Simulation summary

| crystal | space group | system | theory | remark | result |
|---|---|---|---|---|---|
| MgSc2GeO6 | P21/c | (010) surface, 5.3 Å film | HSE06 hybrid DFT | - | computed electronic band gap 4.9 eV |
| monoclinic ordered Ge0.5Si0.5O2 (0 0 1) | P21 | 21.1 Å film | HSE06@PBE | - | computed minimum direct band gap 4.832 eV |
| Mg4ZnO5 | C2/m | Cl substituting for O (next to 5 Mg and 1 Zn), 1 in 15 | DFT (PBEsol) | doubtful | energy of substitution 6.1 eV |
| C15 ZrNi2 | - | Pt dopant on a Ni site, 1 in 16 | RPBE | - | DOS near EF (about ±0.4 eV) 1.016 states/eV per atom |
| orthorhombic SrCa5SnGeO2 | Amm2 | - | DFT (PBEsol) | - | density 3.887 g/cm^3; average nearest-neighbor distance 2.564 angstrom; lattice parameter along the a axis 4.745 angstrom; b 9.700 angstrom; lattice parameter c 9.493 angstrom; average distance from Sr to its 2 nearest neighbors 2.506 angstrom |
| MnP-type PtGe | Pnma | (001) surface, 6.2 Å film | DFT-LDA | doubtful | DOS near EF (about ±0.2 eV) 0.520 states/eV per atom |
| hexagonal RhCo (10-10) | P63/mmc | 6.8 Å film | DFT (PBEsol) | - | γ_surf 2.3 J/m² |
| CrOCl | Pmmn | - | r2SCAN+rVV10 | - | magnetic moment per atom 1.0 μ_B/atom |